| compound | system | functional | remark | result |
|---|---|---|---|---|
| aminated monoclinic HfO2(001), with 3.8 bridging NH2 and 3.8 bridging OH per nm² | reaction [C4H9S]* + HfCl4 → Cl* + [C4H9S]HfCl3 at a full inhibitor layer of butanethiol (bound by BuSH + NH2* → C4H9S* + NH3; 3.8 per nm²), 1.06 nm² cell | rev-vdW-DF2//r2SCAN+rVV10 | not checked against measurements; the slab has a lower form | net reaction energy with reactants and products at infinite separation 0.75 eV |
| amorphous SiO2 with 4.1 OH/nm² | MoO2Cl2 adsorbed on a full inhibitor layer of (dimethylamino)dimethyl(octyl)silane (bound by SiMe2(nOct)(NMe2) + H* → SiC10H23* + C2H7N; 2.8 per nm²), 1.45 nm² cell, gas at 10 Pa | transition-state theory on HSE06-D3(BJ)//r2SCAN+rVV10 | not checked against measurements; one patch of a glass that a learned potential made; the slab has a lower form; with estimated vibrations | log10 of the equilibrium fractional coverage of the molecular (non-dissociated) precursor state at 400 °C, ignoring its reactions -7.4 |